Pt7Ge2B2 (Cmmm) was studied in r2SCAN, where its average Bader volume of Pt equals 17.5 Å3, its average Bader volume of Ge equals 12.7 Å3 and its average Bader volume of B equals 6.2 Å3.
Within r²SCAN+rVV10, C18H26CuN4O8S2 (#2) is found to have a shear modulus of 7.9 GPa, an elastic modulus (E) of 20.9 GPa, a Poisson's ratio σ of 0.33, a ρ_calc of 1.76 g cm⁻³, a bulk modulus B of 18.8 GPa and an A^U of 2.5.
AuLa2ScTe5 (#36) was studied in r²SCAN+rVV10, where its volume equals 29.8 Å^3/atom.
ErS8Tb3Tl4 (#166) was studied in r²SCAN+rVV10 shifted to the HSE06 gap, where its real part of the refractive index at 589 nm with the electric field perpendicular to c equals 2.73 and its refractive index for 589 nm light polarised parallel to the c-axis equals 2.83.
Co4IrNb (#216) was studied in r2SCAN, where its shear modulus equals 92.2 GPa, its elastic modulus (E) equals 246 GPa, its Poisson's ratio σ equals 0.33, its ρ_calc equals 11.6 g cm⁻³, its bulk modulus B equals 244 GPa and its A^U equals 0.02.
MgS7Y4 (#8) was studied in r2SCAN, where its number of 4d electrons per yttrium atom in filled states equals 1.7, its number of 3p electrons per sulfur atom in filled states equals 4.9 and its mean energy of the filled sulfur 3p states measured from the valence band edge equals -2.22 eV.
Within r²SCAN+U, Ba2Tb2Co4O11 (P2) is found to have a 11 component of the elastic stiffness tensor in Voigt notation of 241 GPa, a 12 component of the elastic stiffness tensor in Voigt notation of 88.8 GPa, a 13 component of the elastic stiffness tensor in Voigt notation of 88.4 GPa, a 22 component of the elastic stiffness tensor in Voigt notation of 279 GPa, a 23 component of the elastic stiffness tensor in Voigt notation of 138 GPa and a 33 component of the elastic stiffness tensor in Voigt notation of 237 GPa.
Within r²SCAN+rVV10, AgCdCsTe2 (#119) is found to have a volume of 33.1 Å^3/atom.
Within r²SCAN+rVV10 shifted to the HSE06 gap, C6H9N3S3 (P63/m) is found to have an energy at which direct absorption first reaches 1 per micrometre of 4.00 eV, a theoretical absorption onset relative to the band gap of 0.00 eV, an energy at which direct absorption first reaches 10 per micrometre of 4.08 eV, an α_direct at λ = 589 nm of 0.00 per μm and an ideal solar conversion efficiency of a 0.5 micron thick PV cell without phonon-assisted absorption of 0.0 %.
Within r²SCAN+rVV10, AcH2NO5 (#4) is found to have an actinium electric field gradient (V_zz) of 26.7 ×10²¹ V/m², an Ac-site field-gradient asymmetry parameter of 0.53, a nitrogen electric field gradient (V_zz) of -0.46 ×10²¹ V/m², a N-site field-gradient asymmetry parameter of 0.99, a N quadrupolar coupling magnitude of 0.228 MHz and a highest-frequency N NQR line of 0.227 MHz.
Within r2SCAN, Ba2CsF9Zn2 (#160) is found to have an electron effective mass for density of states calculations of 0.50 m₀, a conduction-band effective DOS at 300 K of 8.9e+18 cm^-3, an energy offset of the second conduction band from the first of 1.49 eV, a hole eff. mass of 8.4 m₀, a density-of-states mass m_d* for holes of 29 m₀ and a VB effective density of states at 300 K of 3.9e+21 cm^-3.
Within r2SCAN, beta-Dy is found to have a Dy 5d projected DOS at the Fermi level (states/eV per Dy atom) of 2.01.
Cu2Pd2Pt5 (#12) was studied in r2SCAN, where its density of electronic states at ε_F equals 1.23 per eV per atom.
Within r²SCAN with spin–orbit coupling, CaSn2P2 (P63/mmc) is found to have a spin splitting ΔE_VB of 0.00 meV, a valence-band spin-splitting constant of 0.00 eV Å, a conduction-band spin splitting of 0.00 meV and a k-linear conduction-band spin-splitting coefficient of 0.00 eV Å.
Within r2SCAN, Al4CaCu9 (#140) is found to have an imaginary part of the interband dielectric function at 0.5 eV of 149, an imaginary part of the interband dielectric function at 0.75 eV of 76, an imaginary part of the interband dielectric function at 1 eV of 41, an imaginary part of the interband dielectric function at 1.25 eV of 21, an imaginary part of the interband dielectric function at 1.5 eV of 13 and an imaginary part of the interband dielectric function at 2 eV of 11.
Within r²SCAN+rVV10, YBiS (P4/nmm) is found to have a spectral reflectance R(λ) at 450 nm of 34 %, a spectral reflectance R(λ) at 550 nm of 35 %, a spectral reflectance R(λ) at 633 nm of 67 % and a spectral reflectance R(λ) at 650 nm of 68 %.